Computed values

With r2SCAN, we obtain for intermetallic Pd2CdIn5 in Amm2 a mean distance from Cd to its 3 nearest neighbours of 2.867 Å.